Relaxed structures from a DFT study of these cases:
- an O vacancy with added NH near the interface of Al2O3 on Al0.25Ga0.75N(0001)
- an O vacancy near the interface of Al2O3 on Al0.25Ga0.75N(0001)

They can include metastable forms and reference structures, such as a clean host or a free molecule. Learned potentials proposed many of the starting structures, and made any amorphous part.

A periodic cell (Al71Ga56H5N76O78, charge +1, net moment 1 μB), relaxed in r2SCAN:
286
Lattice="11.4785 0 0 -0.4415 11.47 0 -0.3357 -0.4538 23.5157" pbc="T T T"
N 3.487 0.882 0.027
N 5.574 3.174 0.046
N 2.525 3.997 0.136
N 10.944 4.791 0.129
N 7.838 5.49 0.074
N 0.799 10.085 0.072
N 0.352 1.677 0.207
N 8.717 2.393 0.161
N 4.707 6.287 0.214
N 6.914 8.588 0.194
N 6.531 0.158 0.326
N 1.73 7.076 0.288
N 10.035 7.839 0.337
N 3.942 9.322 0.267
N 9.111 10.916 0.343
Al 5.171 1.453 0.737
Ga 2.177 2.174 0.734
Ga 7.345 3.715 0.698
Ga 10.47 2.999 0.76
Ga 4.319 4.459 0.779
Ga 1.215 5.25 0.819
Ga 9.564 5.995 0.822
Ga 6.535 6.758 0.792
Ga 2.56 10.619 0.773
Ga 10.953 11.334 0.819
Al 8.278 0.714 0.892
Al 3.48 7.567 0.859
Ga 0.349 8.347 0.863
Ga 8.66 9.087 0.912
Al 5.66 9.831 0.872
N 5.166 1.383 2.682
N 2.148 2.16 2.71
N 10.51 2.96 2.713
N 7.392 3.718 2.698
N 4.31 4.482 2.738
N 6.517 6.79 2.748
N 3.392 7.551 2.746
N 2.547 10.66 2.733
N 8.234 0.674 2.771
N 1.234 5.296 2.77
N 9.605 6.005 2.776
N 0.388 8.298 2.804
N 8.717 9.082 2.828
N 5.655 9.883 2.758
N 10.943 11.362 2.762
Al 3.438 0.923 3.345
Ga 5.632 3.183 3.326
Ga 2.542 3.966 3.349
Al 6.496 0.174 3.35
Ga 0.36 1.689 3.361
Ga 8.73 2.465 3.36
Ga 10.944 4.736 3.386
Ga 7.825 5.493 3.367
Ga 4.747 6.274 3.362
Al 1.676 7.036 3.384
Ga 10.062 7.799 3.391
Ga 6.945 8.571 3.416
Ga 3.864 9.356 3.358
Ga 0.803 10.106 3.405
Ga 9.157 10.882 3.402
N 6.517 0.164 5.254
N 3.402 0.884 5.264
N 0.31 1.709 5.322
N 8.782 2.461 5.321
N 5.641 3.198 5.286
N 2.54 3.964 5.305
N 10.927 4.692 5.348
N 7.807 5.531 5.325
N 4.792 6.302 5.324
N 1.662 7.024 5.285
N 10.03 7.829 5.346
N 3.838 9.376 5.313
N 6.985 8.549 5.37
N 0.823 10.114 5.354
N 9.168 10.824 5.359
Ga 8.281 0.667 5.931
Ga 5.173 1.414 5.908
Ga 2.095 2.178 5.947
Ga 7.412 3.715 5.914
Ga 4.316 4.49 5.89
Ga 9.607 6.013 5.918
Al 6.528 6.795 5.918
Ga 3.425 7.57 5.92
Ga 0.345 8.315 5.941
Al 8.728 9.073 5.942
Ga 5.632 9.854 5.926
Al 2.549 10.62 5.932
Ga 11.386 -0.094 5.964
Al 10.502 2.944 5.95
Ga 1.221 5.242 5.953
N 4.27 4.474 7.835
N 6.535 6.793 7.814
N 8.745 9.081 7.848
N 2.568 10.592 7.837
N -0.06 -0.066 7.928
N 8.283 0.689 7.896
N 5.162 1.426 7.865
N 2.058 2.213 7.93
N 10.499 2.89 7.865
N 7.438 3.674 7.871
N 1.256 5.213 7.936
N 9.627 5.998 7.864
N 3.432 7.612 7.879
N 0.349 8.301 7.896
N 5.589 9.857 7.885
Ga 5.629 3.217 8.438
Ga 7.851 5.494 8.438
Ga 4.75 6.277 8.399
Ga 6.503 0.175 8.514
Ga 3.394 0.908 8.512
Al 0.331 1.675 8.541
Al 8.751 2.43 8.464
Al 2.573 3.952 8.481
Ga 10.914 4.703 8.501
Ga 1.68 7.039 8.51
Ga 10.059 7.779 8.504
Ga 6.959 8.602 8.464
Al 3.857 9.367 8.479
Ga 0.807 10.082 8.536
Ga 9.193 10.873 8.503
N 4.761 6.253 10.323
N 8.782 2.445 10.354
N 5.606 3.25 10.384
N 2.655 3.963 10.398
N 7.837 5.495 10.385
N 6.929 8.665 10.438
N 3.858 9.404 10.384
N 6.462 0.183 10.487
N 3.367 0.876 10.488
N 0.304 1.67 10.496
N 10.887 4.681 10.482
N 1.704 7.018 10.499
N 10.065 7.745 10.459
N 0.846 10.033 10.507
N 9.211 10.869 10.455
Ga 7.41 3.685 10.909
Ga 1.243 5.187 10.897
Ga 6.509 6.812 10.888
Ga 5.121 1.494 11.029
Al 10.462 2.915 11.048
Al 4.382 4.538 10.983
Ga 3.509 7.588 10.962
Ga 8.76 9.093 11.003
Al 5.585 9.896 11.026
Ga 8.283 0.668 11.076
Ga 2.083 2.213 11.066
Ga 9.552 5.99 11.139
Ga 0.344 8.246 11.144
Al 2.547 10.588 11.113
Ga -0.059 -0.187 11.176
H 8.313 0.697 12.612
O 1.182 4.993 12.734
O 7.338 3.382 12.762
O 4.749 4.75 12.756
N 6.765 6.932 12.769
O 3.978 7.474 12.769
O 9.097 8.988 12.832
O 5.325 9.89 12.781
O 4.733 1.996 12.865
O 10.411 2.97 12.877
O 2.581 10.769 12.906
O 1.868 2.416 12.995
O 9.036 6.115 13.008
O -0.236 10.757 12.993
O 0.236 7.884 13.059
H 6.615 6.033 13.215
Al 5.692 3.349 13.635
Al 8.768 2.836 13.749
Al 0.516 3.562 13.673
Al 8.28 7.695 13.654
Al 3.987 6.018 13.802
Al 0.829 6.375 13.792
Al 5.235 8.37 13.82
Al 10.627 9.244 13.944
Al 4.127 10.796 13.874
Al 3.312 2.176 13.995
Al 1.153 11.17 14.184
O 8.702 1.275 14.637
O -0.374 5.337 14.589
O 2.419 6.21 14.648
O 6.961 8.582 14.732
O 4.14 3.552 14.845
O 5.578 0.399 14.851
Al 9.331 5.674 14.85
O 5.132 6.799 14.888
O 4.186 9.352 14.926
O 3.143 0.663 14.971
O 9.591 7.583 15.005
O 0.463 0.806 15.079
O 6.68 2.902 15.097
O 9.015 3.933 15.063
O 0.742 9.657 15.116
O 9.482 10.194 15.125
Al 10.185 0.45 15.272
O 0.877 3.359 15.406
Al 7.069 1.089 15.468
O 7.507 5.837 15.521
Al 8.005 9.566 15.862
Al 6.53 7.242 16.038
Al 7.485 4.12 16.202
Al -0.103 4.738 16.335
Al 4.546 0.769 16.387
Al 2.346 6.372 16.429
O 7.277 11.02 16.446
Al 0.565 1.936 16.573
Al 4.34 3.872 16.596
Al 4.006 9.058 16.631
O 2.499 8.116 16.747
O 10.32 1.286 16.793
O 9.738 5.684 16.807
O 0.718 6.175 16.84
Al 0.973 9.127 16.778
Al 9.65 7.467 16.942
O 7.975 8.161 16.964
O 6.173 1.361 17.069
O 3.814 2.271 17.131
O 5.923 4.427 17.235
O 5.301 7.941 17.218
O 3.257 5.129 17.279
O 10.788 8.797 17.301
O 3.963 10.693 17.337
O -0.197 3.416 17.555
O 8.489 3.699 17.674
Al 7.17 0.305 17.973
O 1.524 1.327 18.002
Al 9.619 2.388 17.966
O 1.557 9.817 18.361
Al 9.071 5.24 18.571
O 8.497 1.122 18.676
Al 3.263 2.238 18.82
O 9.715 7.109 18.851
Al 5.064 7.582 18.955
Al 10.279 9.232 18.985
Al 1.525 -0.076 19.116
Al 5.881 4.544 19.07
O 5.906 10.717 19.119
O 2.103 3.602 19.204
O 3.739 8.742 19.238
O 8.676 10.023 19.201
O -0.632 10.937 19.194
Al 0.28 3.378 19.349
Al 2.918 5.227 19.258
O 4.639 5.919 19.3
O 1.676 6.566 19.345
Al 4.092 10.586 19.257
O 3.395 0.534 19.491
O 10.57 2.07 19.492
O 4.78 3.187 19.531
O 10.641 4.849 19.487
Al 1.938 8.372 19.523
Al 9.852 0.405 19.587
O 7.521 5.122 19.578
Al -0.192 6.577 19.701
Al 7.111 9.604 19.74
O 6.496 8.012 19.805
O 0.11 8.428 19.948
O 1.578 -0.347 21.031
O 6.705 1.99 21.221
O 0.544 3.541 21.226
O 3.032 5.044 21.181
O 3.976 10.524 21.204
O 9.289 0.524 21.305
O 2.044 8.585 21.342
O 3.394 2.208 21.441
Al 5.217 2.847 21.431
O 5.781 4.676 21.419
O 8.927 3.764 21.477
Al 7.581 5.042 21.525
O 10.805 6.285 21.461
O 7.234 9.669 21.507
Al 3.173 0.379 21.568
O 8.01 6.839 21.609
O 4.812 7.556 21.593
O 10.016 9.194 21.624
Al 0.469 9.515 21.642
Al 10.584 4.462 21.736
Al 8.322 2.034 21.781
Al 2.231 3.56 21.774
Al 6.617 7.987 21.767
Al 4.458 5.81 21.866
Al 3.66 8.916 21.922
Al 9.619 7.456 22.028
Al 8.743 10.392 22.043
H 0.011 1.198 22.701
H 6.225 -0.314 22.816
H 1.36 6.642 22.783

A periodic cell (Al71Ga56H5N76O78, charge +2), relaxed in HSE06:
286
Lattice="11.4785 0 0 -0.4415 11.47 0 -0.3357 -0.4538 23.5157" pbc="T T T"
N 3.482 0.882 0.031
N 5.568 3.176 0.053
N 2.52 4 0.139
N 10.942 4.791 0.142
N 7.83 5.49 0.08
N 0.796 10.084 0.08
N 0.351 1.676 0.219
N 8.714 2.394 0.172
N 4.701 6.29 0.217
N 6.907 8.588 0.198
N 6.527 0.156 0.334
N 1.725 7.077 0.299
N 10.029 7.84 0.344
N 3.933 9.323 0.267
N 9.109 10.917 0.349
Al 5.167 1.451 0.742
Ga 2.176 2.176 0.74
Ga 7.34 3.713 0.705
Ga 10.47 2.996 0.768
Ga 4.313 4.461 0.782
Ga 1.215 5.252 0.828
Ga 9.559 5.996 0.827
Ga 6.529 6.76 0.795
Ga 2.558 10.62 0.78
Ga 10.951 11.333 0.827
Al 8.274 0.711 0.899
Al 3.476 7.568 0.868
Ga 0.346 8.346 0.869
Ga 8.654 9.089 0.916
Al 5.653 9.83 0.877
N 5.168 1.379 2.686
N 2.152 2.156 2.715
N 10.514 2.955 2.719
N 7.393 3.713 2.703
N 4.313 4.479 2.74
N 2.55 10.654 2.74
N 8.236 0.666 2.777
N 1.238 5.29 2.778
N 9.607 6.001 2.782
N 6.518 6.786 2.752
N 3.397 7.548 2.754
N 0.389 8.293 2.811
N 8.718 9.076 2.832
N 5.654 9.875 2.763
N 10.945 11.355 2.769
Al 3.441 0.916 3.348
Ga 5.633 3.177 3.325
Al 6.498 0.165 3.35
Ga 0.365 1.682 3.361
Ga 8.733 2.458 3.355
Ga 2.549 3.961 3.353
Ga 10.948 4.731 3.384
Ga 7.826 5.489 3.367
Ga 4.75 6.27 3.365
Al 1.681 7.032 3.387
Ga 10.064 7.795 3.392
Ga 6.947 8.565 3.417
Ga 3.867 9.352 3.365
Ga 0.808 10.101 3.408
Ga 9.16 10.873 3.404
N 6.524 0.149 5.258
N 3.411 0.874 5.269
N 0.322 1.697 5.321
N 8.79 2.447 5.316
N 5.644 3.186 5.287
N 2.554 3.954 5.309
N 10.939 4.682 5.349
N 7.816 5.52 5.33
N 4.801 6.292 5.33
N 1.677 7.016 5.29
N 3.85 9.364 5.325
N 10.04 7.822 5.352
N 6.992 8.54 5.373
N 0.834 10.105 5.357
N 9.177 10.812 5.364
Ga 8.289 0.654 5.923
Ga 5.182 1.401 5.905
Ga 2.105 2.17 5.944
Al 10.511 2.93 5.935
Ga 7.418 3.696 5.896
Ga 4.329 4.481 5.893
Ga 1.238 5.232 5.943
Ga 9.62 6.003 5.905
Al 6.536 6.787 5.913
Ga 3.44 7.56 5.928
Ga 0.359 8.307 5.933
Al 8.732 9.062 5.943
Ga 5.643 9.841 5.934
Al 2.559 10.609 5.931
Ga -0.083 -0.105 5.959
N 4.291 4.465 7.846
N 6.551 6.782 7.815
N 2.582 10.578 7.84
N -0.046 -0.081 7.925
N 8.292 0.67 7.89
N 5.175 1.406 7.867
N 2.074 2.203 7.931
N 10.512 2.871 7.852
N 7.446 3.647 7.851
N 1.281 5.202 7.931
N 9.65 5.981 7.858
N 3.457 7.594 7.898
N 0.371 8.288 7.892
N 8.745 9.066 7.861
N 5.61 9.836 7.902
Al 8.764 2.41 8.442
Ga 5.641 3.195 8.43
Ga 7.862 5.462 8.379
Ga 4.78 6.261 8.414
Ga 6.516 0.158 8.517
Ga 3.408 0.894 8.506
Al 0.347 1.661 8.527
Al 2.593 3.941 8.479
Ga 10.948 4.675 8.458
Ga 1.7 7.025 8.507
Ga 10.079 7.774 8.466
Ga 6.963 8.577 8.488
Al 3.873 9.357 8.481
Ga 0.823 10.069 8.528
Ga 9.205 10.864 8.489
N 8.798 2.421 10.333
N 7.865 5.435 10.315
N 5.621 3.226 10.381
N 2.678 3.956 10.405
N 4.827 6.239 10.357
N 10.089 7.732 10.437
N 3.872 9.398 10.389
N 9.227 10.851 10.442
N 6.479 0.161 10.496
N 3.378 0.865 10.483
N 0.32 1.659 10.485
N 10.926 4.652 10.451
N 1.737 7.004 10.506
N 6.939 8.617 10.515
N 0.855 10.015 10.504
Ga 7.426 3.642 10.889
Ga 1.272 5.176 10.904
Ga 9.584 5.953 10.931
Ga 6.6 6.743 10.922
Ga 3.549 7.579 10.943
Ga 5.132 1.473 11.023
Al 10.471 2.893 11.025
Al 4.412 4.52 10.981
Ga 8.787 9.08 10.983
Ga -0.044 -0.19 11.147
Ga 8.303 0.651 11.063
Ga 2.098 2.202 11.054
Ga 0.372 8.229 11.138
Al 5.582 9.889 11.062
Al 2.553 10.581 11.109
H 8.361 0.708 12.605
O 1.154 4.991 12.74
O 4.086 7.491 12.738
O 7.337 3.365 12.751
O 4.791 4.76 12.761
N 7.344 6.57 12.801
O 9.164 9.007 12.812
O 5.269 9.947 12.819
O 4.726 1.99 12.864
O 10.393 2.964 12.856
O 8.747 6.095 12.9
O 2.553 10.786 12.899
O 1.863 2.416 12.986
O -0.226 10.8 12.979
O 0.23 7.882 13.063
H 6.819 5.921 13.375
Al 5.691 3.335 13.631
Al 0.493 3.547 13.64
Al 8.76 2.832 13.743
Al 8.294 7.871 13.746
Al 4.026 6.042 13.778
Al 0.803 6.366 13.816
Al 5.113 8.477 13.886
Al 10.687 9.308 13.908
Al 4.061 10.888 13.911
Al 3.307 2.196 13.986
Al 1.59 -0.264 14.174
O 10.993 5.35 14.519
O 8.693 1.28 14.643
O 2.447 6.237 14.598
O 6.931 8.637 14.692
O 4.127 3.558 14.842
O 5.164 6.864 14.842
O 5.572 0.425 14.889
O 3.152 0.665 14.94
Al 9.251 5.678 14.958
O 9.524 7.538 15.003
O 4.103 9.43 14.978
O 0.456 0.819 15.087
O 6.656 2.905 15.099
O 8.954 3.941 15.058
O 0.716 9.68 15.102
O 9.466 10.194 15.106
Al 10.178 0.46 15.276
O 0.824 3.381 15.375
Al 7.067 1.11 15.487
O 7.458 5.83 15.589
Al 7.988 9.61 15.885
Al 6.503 7.267 16.043
Al 7.432 4.101 16.237
Al -0.129 4.746 16.289
Al 4.565 0.797 16.421
Al 2.344 6.391 16.386
O 7.273 11.053 16.465
Al 0.547 1.958 16.578
Al 4.31 3.879 16.599
O 0.689 6.224 16.672
O 2.471 8.13 16.737
Al 3.963 9.095 16.692
O 10.31 1.308 16.787
O 9.724 5.689 16.811
Al 0.938 9.124 16.762
O 7.943 8.183 16.937
Al 9.617 7.472 16.979
O 6.184 1.392 17.092
O 3.799 2.278 17.138
O 5.273 7.958 17.213
O 5.887 4.411 17.258
O 3.226 5.147 17.253
O 10.75 8.809 17.294
O 3.96 10.733 17.371
O -0.197 3.445 17.541
O 8.479 3.707 17.677
Al 7.166 0.329 18.001
O 1.509 1.347 18.002
Al 9.617 2.404 17.969
O 1.519 9.825 18.339
Al 9.05 5.234 18.59
O 8.501 1.14 18.685
Al 3.252 2.254 18.837
O 9.683 7.099 18.841
Al 5.045 7.596 18.961
Al 10.28 9.274 18.986
Al 1.52 -0.061 19.113
Al 5.854 4.548 19.096
O 5.903 10.736 19.137
O 2.094 3.621 19.198
O 3.715 8.762 19.203
O 8.669 10.034 19.201
O -0.641 10.966 19.196
Al 0.274 3.402 19.347
Al 2.893 5.248 19.258
O 4.613 5.932 19.285
O 1.636 6.577 19.3
Al 4.087 10.608 19.283
O 3.372 0.544 19.499
O 10.568 2.094 19.485
O 4.761 3.189 19.546
O 10.63 4.862 19.475
Al 1.91 8.384 19.506
Al 9.85 0.433 19.602
O 7.502 5.118 19.586
Al -0.225 6.587 19.709
O 6.476 8.033 19.803
Al 7.107 9.618 19.753
O 0.085 8.432 19.937
O 1.568 -0.349 21.031
O 6.7 2.015 21.23
O 0.537 3.565 21.221
O 3.013 5.065 21.177
O 3.956 10.526 21.202
O 9.281 0.535 21.312
O 2.029 8.584 21.323
O 3.378 2.215 21.446
Al 5.206 2.853 21.45
O 5.763 4.688 21.414
O 8.922 3.772 21.488
Al 7.569 5.044 21.539
O 10.78 6.289 21.46
O 7.236 9.67 21.514
Al 3.154 0.385 21.577
O 7.994 6.844 21.612
O 4.797 7.565 21.585
O 10.014 9.199 21.631
Al 0.463 9.522 21.653
Al 8.312 2.045 21.797
Al 2.223 3.574 21.777
Al 10.575 4.467 21.755
Al 6.605 7.993 21.774
Al 4.443 5.819 21.871
Al 3.639 8.918 21.925
Al 9.602 7.463 22.037
Al 8.742 10.399 22.05
H 0.009 1.196 22.715
H 6.224 -0.318 22.826
H 1.362 6.643 22.796

A periodic cell (Al71Ga56H5N76O78, charge +1, net moment 1 μB), relaxed in HSE06:
286
Lattice="11.4785 0 0 -0.4415 11.47 0 -0.3357 -0.4538 23.5157" pbc="T T T"
N 3.487 0.887 0.022
N 5.572 3.181 0.048
N 2.525 4.002 0.13
N 10.946 4.795 0.128
N 7.837 5.495 0.075
N 0.799 10.091 0.072
N 0.353 1.682 0.211
N 8.719 2.399 0.163
N 4.706 6.292 0.213
N 6.913 8.593 0.193
N 6.531 0.162 0.327
N 1.729 7.082 0.29
N 10.035 7.845 0.334
N 3.94 9.328 0.262
N 9.112 10.922 0.339
Al 5.17 1.458 0.734
Ga 2.179 2.18 0.732
Ga 7.344 3.719 0.696
Ga 10.472 3.004 0.76
Ga 4.316 4.465 0.775
Ga 1.218 5.256 0.816
Ga 9.564 6.001 0.817
Ga 6.534 6.764 0.789
Ga 2.562 10.625 0.769
Ga 10.953 11.339 0.818
Al 8.278 0.717 0.891
Al 3.48 7.573 0.858
Ga 0.35 8.352 0.861
Ga 8.66 9.093 0.907
Al 5.659 9.835 0.87
N 5.165 1.389 2.679
N 2.148 2.166 2.707
N 10.51 2.966 2.713
N 7.392 3.723 2.695
N 4.31 4.488 2.735
N 6.516 6.795 2.744
N 3.393 7.558 2.745
N 2.546 10.665 2.73
N 8.235 0.677 2.769
N 1.234 5.3 2.766
N 9.605 6.011 2.772
N 0.387 8.304 2.802
N 8.717 9.086 2.823
N 5.653 9.886 2.756
N 10.943 11.366 2.76
Al 6.496 0.178 3.344
Al 3.438 0.927 3.341
Ga 5.632 3.188 3.321
Ga 2.543 3.972 3.347
Ga 0.36 1.694 3.357
Ga 8.73 2.47 3.354
Ga 10.944 4.742 3.381
Ga 7.825 5.499 3.362
Ga 4.747 6.28 3.358
Al 1.676 7.041 3.38
Ga 10.062 7.804 3.387
Ga 6.946 8.575 3.411
Ga 3.863 9.363 3.354
Ga 0.804 10.112 3.403
Ga 9.157 10.884 3.399
N 6.518 0.168 5.248
N 3.402 0.89 5.261
N 0.31 1.714 5.317
N 8.781 2.466 5.316
N 5.64 3.203 5.281
N 2.541 3.969 5.301
N 10.927 4.698 5.343
N 7.808 5.536 5.32
N 4.792 6.307 5.32
N 1.662 7.029 5.28
N 10.031 7.834 5.341
N 3.839 9.381 5.309
N 6.984 8.555 5.365
N 0.823 10.12 5.35
N 9.168 10.829 5.355
Ga 8.282 0.671 5.924
Ga 5.173 1.419 5.901
Ga 2.094 2.184 5.942
Al 10.502 2.949 5.942
Ga 7.411 3.72 5.907
Ga 4.317 4.495 5.884
Ga 1.222 5.246 5.947
Ga 9.607 6.018 5.912
Al 6.528 6.8 5.913
Ga 3.425 7.577 5.914
Ga 0.345 8.32 5.935
Al 8.728 9.077 5.938
Ga 5.631 9.859 5.92
Al 2.549 10.625 5.926
Ga 11.386 -0.088 5.96
N 4.27 4.479 7.83
N 6.535 6.798 7.811
N 8.743 9.087 7.845
N 2.567 10.598 7.83
N -0.06 -0.06 7.922
N 8.282 0.693 7.889
N 5.161 1.431 7.859
N 2.058 2.218 7.924
N 10.499 2.896 7.857
N 7.436 3.679 7.862
N 1.256 5.219 7.93
N 9.629 6.002 7.856
N 3.433 7.616 7.874
N 0.349 8.306 7.889
N 5.59 9.863 7.878
Ga 5.627 3.221 8.431
Ga 7.854 5.497 8.428
Ga 4.75 6.28 8.392
Ga 6.502 0.18 8.507
Ga 3.394 0.913 8.504
Al 0.33 1.681 8.534
Al 8.751 2.436 8.452
Al 2.573 3.958 8.474
Ga 10.915 4.707 8.493
Ga 1.681 7.045 8.504
Ga 10.059 7.783 8.495
Ga 6.956 8.608 8.458
Al 3.858 9.373 8.469
Ga 0.807 10.087 8.528
Ga 9.193 10.879 8.496
N 8.782 2.454 10.34
N 4.762 6.256 10.318
N 5.605 3.255 10.377
N 2.654 3.969 10.392
N 7.839 5.497 10.371
N 10.065 7.75 10.449
N 6.926 8.67 10.435
N 3.857 9.411 10.374
N 9.211 10.873 10.448
N 6.462 0.189 10.48
N 3.366 0.883 10.478
N 0.304 1.675 10.49
N 10.888 4.688 10.472
N 1.706 7.023 10.492
N 0.845 10.036 10.498
Ga 7.41 3.691 10.899
Ga 1.242 5.192 10.89
Ga 6.513 6.813 10.871
Ga 3.511 7.594 10.95
Ga 5.121 1.499 11.018
Al 10.461 2.924 11.035
Al 4.382 4.542 10.976
Ga 8.76 9.097 10.995
Al 5.58 9.904 11.023
Ga 8.286 0.679 11.058
Ga 2.083 2.22 11.059
Ga 9.55 5.995 11.13
Ga 0.344 8.249 11.135
Al 2.545 10.595 11.101
Ga -0.059 -0.183 11.165
H 8.324 0.733 12.599
O 1.172 4.997 12.726
O 7.333 3.383 12.751
O 4.743 4.753 12.757
N 6.8 6.908 12.753
O 3.998 7.49 12.753
O 9.104 8.989 12.822
O 5.306 9.911 12.779
O 4.733 1.995 12.854
O 10.408 2.977 12.864
O 2.571 10.778 12.894
O 1.873 2.426 12.989
O 9.038 6.121 12.998
O -0.235 10.761 12.984
O 0.24 7.886 13.05
H 6.62 6.027 13.22
Al 5.69 3.344 13.631
Al 8.29 7.697 13.646
Al 8.762 2.841 13.738
Al 0.511 3.568 13.663
Al 3.997 6.042 13.785
Al 0.828 6.377 13.786
Al 5.212 8.405 13.826
Al 10.631 9.25 13.931
Al 4.106 10.825 13.877
Al 3.317 2.172 13.983
Al 1.149 11.166 14.174
O 8.709 1.28 14.629
O -0.373 5.342 14.581
O 2.427 6.215 14.631
O 6.961 8.591 14.709
O 5.583 0.41 14.848
O 4.151 3.53 14.845
Al 9.332 5.681 14.837
O 5.134 6.827 14.871
O 4.173 9.378 14.93
O 3.158 0.651 14.951
O 9.01 3.943 15.047
O 9.586 7.587 14.999
O 0.472 0.802 15.081
O 6.692 2.905 15.087
O 0.737 9.655 15.109
O 9.488 10.201 15.11
Al 10.192 0.456 15.264
O 0.858 3.358 15.396
Al 7.078 1.093 15.459
O 7.504 5.845 15.521
Al 8.012 9.568 15.838
Al 6.531 7.257 16.02
Al 7.492 4.127 16.193
Al -0.107 4.741 16.324
Al 4.563 0.771 16.385
Al 2.353 6.367 16.414
O 7.286 11.021 16.427
Al 0.563 1.941 16.57
Al 4.348 3.864 16.594
Al 4.002 9.063 16.633
O 2.498 8.115 16.735
O 10.326 1.295 16.781
O 9.74 5.685 16.795
O 0.726 6.172 16.819
Al 0.968 9.117 16.767
Al 9.642 7.467 16.935
O 7.972 8.171 16.945
O 6.187 1.357 17.06
O 3.823 2.264 17.133
O 5.927 4.419 17.232
O 5.301 7.947 17.21
O 3.263 5.126 17.266
O 10.784 8.793 17.295
O 3.968 10.698 17.338
O -0.192 3.422 17.551
O 8.496 3.704 17.665
Al 7.182 0.295 17.957
O 1.524 1.336 18.003
Al 9.625 2.393 17.958
O 1.548 9.814 18.349
Al 9.074 5.238 18.566
O 8.506 1.118 18.66
Al 3.262 2.241 18.819
O 9.711 7.099 18.837
Al 5.063 7.589 18.948
Al 10.288 9.244 18.976
Al 1.529 -0.075 19.109
Al 5.881 4.548 19.064
O 5.913 10.719 19.11
O 2.105 3.606 19.205
O 3.735 8.747 19.227
O 8.684 10.023 19.208
O -0.63 10.946 19.189
Al 0.281 3.383 19.344
Al 2.92 5.231 19.253
O 4.64 5.925 19.288
O 1.673 6.569 19.338
Al 4.096 10.59 19.252
O 3.393 0.534 19.487
O 10.568 2.077 19.485
O 4.778 3.197 19.53
O 10.642 4.851 19.482
Al 1.933 8.374 19.516
Al 9.854 0.412 19.584
O 7.523 5.117 19.575
Al -0.198 6.578 19.694
Al 7.115 9.609 19.741
O 6.487 8.023 19.805
O 0.105 8.428 19.942
O 1.58 -0.347 21.024
O 6.707 2.011 21.225
O 0.545 3.549 21.22
O 3.036 5.049 21.175
O 3.974 10.526 21.196
O 9.285 0.531 21.3
O 2.04 8.589 21.333
O 3.395 2.21 21.435
Al 5.216 2.858 21.43
O 5.78 4.686 21.418
O 8.929 3.769 21.482
Al 7.581 5.045 21.524
O 10.796 6.288 21.453
O 7.239 9.67 21.506
Al 3.172 0.381 21.562
O 8.006 6.843 21.608
O 4.81 7.561 21.592
O 10.021 9.199 21.627
Al 0.47 9.521 21.641
Al 10.584 4.467 21.734
Al 8.32 2.042 21.785
Al 2.234 3.565 21.765
Al 6.614 7.992 21.766
Al 4.458 5.816 21.865
Al 3.656 8.92 21.916
Al 9.615 7.461 22.024
Al 8.746 10.397 22.038
H 0.011 1.204 22.708
H 6.225 -0.312 22.819
H 1.364 6.65 22.787
